| Compound | Space group | System | Method | Remark | Result |
|---|---|---|---|---|---|
| alpha-quartz silica | - | Tc_Si, charge +1, spin 1, about C2 symmetry, nucleus: Tc with 4 O at 1.80 Å, part of the defect and with the most spin | r²SCAN on HSE06 geometries | transition-metal guests' couplings missed their lab check; the orbital term is left out, and may be large | ⁹⁹Tc dipolar hyperfine constant b (A∥ = a + 2b) -7.28 MHz |
| one B atom on an unsupported monolayer of h-BN perforated by a six-atom, one-ring pore with 6 singly H-capped rim atoms | - | - | r²SCAN+rVV10 | barely checked against measurements; a lower state that displaces an atom of the sheet isn't counted | binding energy Eb at the lowest-energy site (with respect to the isolated atom, positive for binding) 1.17 eV; relative stability vs an adatom on the pristine sheet at the deepest site (negative = more stable) -0.53 eV |
| gas-phase protolysis Al(CH3CH(CH3)O)(CH3)Cl + HCl → Al(CH3CH(CH3)O)Cl2 + CH4 | - | - | ωB97M-V//ωB97X-D3(BJ) | - | H(products) − H(reactants) at 298 K -141.6 kJ/mol; ΔG_rxn (100 °C, 1 bar) -137.3 kJ/mol; ΔG_rxn (200 °C, 1 bar) -136.1 kJ/mol; ΔG_rxn (300 °C, 1 bar) -134.8 kJ/mol; ΔG_rxn (400 °C, 1 bar) -133.3 kJ/mol |
| bare rutile TiO2(110) | - | ordered monolayer of the phosphonic acid C18H39O3P (R-PO(OH)2 → RPO3H* + H*, R = octadecyl, H* on a surface anion) | BEEF-vdW on rev-vdW-DF2 geometries | not checked against measurements; sensitive to the slab's thickness; a small difference, which magnifies errors; at one density or more, not every molecule is bonded to the surface; at one density or more, protons moved, so the layer isn't quite the equation's product | energy change per molecule added on taking the packing density from 3.49 to 5.23 per nm² (negative if energy is released) -1.1 eV |
| wurtzite gallium nitride | No. 186 | interstitial iron (Fe_i) diffusion, path: the lowest for long-range travel within one plane, charge +1 | r2SCAN meta-GGA | not checked against measurements | barrier height for migration 0.85 eV |
| monoclinic hafnia | - | Mg_Hf–Nb_Hf pair, charge 0, spin 1/2, about C1 symmetry, nucleus: O with 3 Hf at 2.05 to 2.19 Å, 2.63 Å from the atom with the most spin | r²SCAN on HSE06 geometries | this charge is never the stable one; in a test radical the isotropic part was over 25% off the all-electron value | ¹⁷O isotropic hyperfine coupling constant -18.7 MHz; axial component of the ¹⁷O hyperfine tensor, (A∥ − A_iso)/2 -13.8 MHz |
| BaTiO3 in the perovskite structure with 1 Bi and 1 Sc substituting for Ba and Ti, respectively, per 8 f.u. | - | single SQS cell clamped at its stress-free shape and volume, R3m space group, pseudocubic setting with a ≤ b ≤ c, one domain, T = 0 K | r²SCAN+rVV10 with PBEsol's Born charges and ε∞ | this method missed its lab check; the cell is polar, so this may be a frozen ferroelectric's response | effective dielectric constant along the c axis over a ±1 MV/cm field range 42.9; ΔPc at 1 MV/cm (E ∥ c, stiffer sense) 3.46 μC cm⁻²; dielectric energy density at 1 MV/cm along the stiffer of the ±c directions 1.71 J/cm³; induced polarization P_ind at E = 1 MV/cm (along c, softer polarity) 3.96 μC cm⁻²; stored energy density at 1 MV/cm along c (softer field polarity) 2.04 J/cm³ |
| am-Ga2O3 | - | Ga atom (bonded to 4 O; 3.86 Å from the defect) at an O vacancy with one H 3.0 Å away (charge -1; as H on metal; the missing O was bonded to 3 Ga; the metals nearest to the vacant site are Ga at 1.5 Å, Ga at 1.8 Å, Ga at 2.3 Å, Ga at 3.2 Å and Ga at 3.5 Å) | LAK on r²SCAN geometries | such values missed their lab check; a learned potential made the glass; metals trap two of the electrons | gallium-71 quadrupolar coupling C_Q 26.2 MHz |
| amorphous In-Zn oxide (In:Zn = 1:2) | - | O atom (bonded to 3 In and 1 Zn at 2.06 to 2.20 Å), defect-free, quenched sample 7 | r²SCAN with semicore states | such values missed their lab check; a learned potential made the glass | electric quadrupole coupling constant C_Q of the O-17 nucleus -0.91 MHz |
| zinc-blende AlAs | F-43m | Be on Al's site next to a vacancy of As, charge 0, C3v symmetry, local vibrational mode: the highest of 2, 2-fold degenerate | HSE06 at r²SCAN's lattice | - | harmonic vibrational frequency (64-site supercell, single k-point) 569 cm^-1 |
| adsorbate-free Ge(100) with buckled Ge-Ge dimers in a p(2×2) arrangement | - | C atom (bonded to 3 H and Ga; one of 3 alike) of intact adsorbed GaMe3, coverage = 0.78/nm2 | r²SCAN ΔSCF on r²SCAN+rVV10 geometries | its lab check passed, but had no case like this; at best metastable, as a reacted form is lower | binding energy Eb of the carbon 1s level with respect to the vacuum level of the surface without adsorbates (calibrated to one measured line) 287.39 eV |
| wurtzite-structure GaN containing 25 at.% strontium and 25 at.% silicon relative to total cations | - | unstressed, one Ga24Sr12Si12N48 SQS, uniform polarity inversion across the flat-layer hexagonal state | DFT (PBEsol) | not checked against measurements | energy barrier to polarisation reversal, ΔEb 328.3 meV per formula unit; end-point energy difference of the switching path (final minus initial) at fixed dopant arrangement 14.6 meV per formula unit; spontaneous polarisation along c, taken as half the switched charge 119.2 μC cm⁻² |
| amorphous SiOₓ with x = 1.75 (modelled as Si40O70) | - | reaction Si-Si + HBr → Si-Br + H-Si of one molecule with one Si-Si bond, at one 2.32 Å bond picked as typical, with the attacked Si bonded to 3 O and 1 Si, and the leaving Si to 2 O and 2 Si at angles of 106°, 106° and 117° to the bond | r²SCAN+rVV10 | the glass is a bond-switching model | zero-point contribution to the precursor-state energy (referenced to the gas-phase molecule and pristine glass) 0.07 eV |
| amorphous Ga-Zn oxide (Ga:Zn = 2:1) | - | O atom (neighbours Ga at 1.88 Å (which has 5 O), Zn at 1.98 Å (6 O), Ga at 1.99 Å (5 O), Zn at 2.13 Å (5 O)), defect-free, quenched sample 3 | r²SCAN ΔSCF | not checked against measurements; a learned potential made the glass | core-electron binding energy shift ΔCEBE of O 1s from the O mean in the defect-free film -0.73 eV |
| carbon | No. 227 | Y_C, total spin moment of 1 μB in the 0 charge state and 0 μB in the -1 charge state | HSE06 hybrid DFT | such energies were too low in their lab check | classical (Franck-Condon) emission energy for radiative electron capture at charge 0 2.52 eV; vertical absorption energy for exciting an electron from the defect at charge -1 to the conduction band 3.38 eV; vertical emission energy for radiative capture of a hole by the defect in charge state -1 1.91 eV; vertical hole photoionization energy of the defect in charge state 0 2.78 eV |
| bare hexagonal La2O3(0001) | - | surface O atom (bonded to 4 La; 1.1 Å below the adsorbate-free surface's top heavy atom) beside reacted SiH2I2 (split into H2ISi (on La and O) and I (on La)), coverage 0.83 per nm² | PBEsol ΔSCF on r²SCAN+rVV10 geometries | its lab check passed, but had no case like this; other products may be lower; a little less sure, as it converged slowly | binding energy Eb of the oxygen 1s level with respect to the vacuum level of the surface without adsorbates (calibrated to one measured line) 533.13 eV |